K3TlF4 (I4/mmm); r²SCAN; electron band mass: 0.93 m_0